Simulation summary

* wurtzite GaN (P63mc): GW (G0W0@PBE) computed energy gap 3.12 eV [experiment: band gap 3.45 eV (hexagonal)]
* Al2PSb (P3m1): PET-MAD-S 1.6+D3(BJ) (machine-learned potential) cell volume per atom 24.5 Å^3/atom